Crystal & Symmetry & Theory & Remark & Result \\
\hline
AgAsO$_{3}$ & C2/m & HISS+SOC & doubtful & hole mass (harmonic mean over directions) 1.111 m_e \\
Ag$_{2}$BaGe$_{2}$ & I4/mmm & DFT (PBEsol) & - & resistivity at 300 K 14.9 μΩ cm \\
Ba2Ag2SeTeF2 & P4mm & HISS+SOC & - & computed smallest direct gap 2.357 eV \\
InAlTeS$_{5}$ & P1 & DFT (PBEsol) & without LO-TO splitting & top optical phonon 452 cm⁻¹ \\
ZnSc$_{3}$O & P6$_{3}$/m & MACE-MPA-0 (machine-learned potential) & - & elastic constant C44 15.91 GPa; Poisson's ratio (Hill average) 0.325; longitudinal speed of sound in a polycrystal 5.712 km/s; transverse speed of sound in a polycrystal 2.910 km/s; elastic Debye temperature 378.7 K \\
Sc3Ni2Hg & P4/mmm & rMS-RPBEl & - & density of states within about 0.2 eV of the Fermi level 0.670 states/eV per atom \\
Hf$_{2}$S & P6$_{3}$/mmc & AM05 & doubtful & density of states within about 0.2 eV of the Fermi level 0.465 states/eV per atom \\
Sn$_{2}$Ge$_{4}$Se$_{2}$Te$_{3}$S & Cm & HSE06 hybrid DFT & - & computed band gap 0.44 eV \\